Simulation summary

Mg2PtZn in Cmcm by DFT (r2SCAN) → quadrupole coupling size (Zn) 31.4 MHz, highest NQR line (Zn) 8.94 MHz
C6H11Cl3O2 in P21 by hybrid DFT (HSE06) → theoretical band gap 7.16 eV
Sc2ZrAu3 in P2/m by DFT (r2SCAN) → site moments (Sc) 0.07 μB, site moments (Zr) 0.43 μB
La5Ir2Ge5 in C2/m by DFT (r2SCAN) → states at the Fermi level per eV per atom of its element (La 5d) 0.51, states at the Fermi level per eV per atom of its element (La 4f) 0.072, states at the Fermi level per eV per atom of its element (Ir 5d) 0.41, states at the Fermi level per eV per atom of its element (Ge 4s) 0.023, states at the Fermi level per eV per atom of its element (Ge 4p) 0.37